C at an interstitial site near the interface between (1-100)-oriented 4H-SiC and its SiO2 overlayer, 1.0 Å into the amorphous SiO2 from interface 1, bonded to 1 C + 1 O at charge +2, bonded to 1 O at charge -2 | HSE06 (remark: one site in one model; its rebonding leaves an atom further out short of a bond) | total spin moment in charge state 0: 0.00 μB | shortest bond length of the C atom, to O, charge state 0: 1.133 Å | IAO charge of the C atom, charge state 0: 0.55 e